First-principles data

1. a-HfO2 (6.7 OH/nm²), HfCl4 adsorbed on a full inhibitor layer of octylphosphonic acid (bound by OctPO3H2 + OH* → PC8H17O3* + H* + H2O; 5.0 per nm²), less one molecule per cell,, 1.19 nm² cell: rev-vdW-DF2//r2SCAN+rVV10 (remark: not checked against measurements; includes a rearrangement of the surface; one patch of a glass that a learned potential made; the reference layer relaxed to a lower form) molecular adsorption energy, E(surface + molecule) − E(surface) − E(molecule) -1.17 eV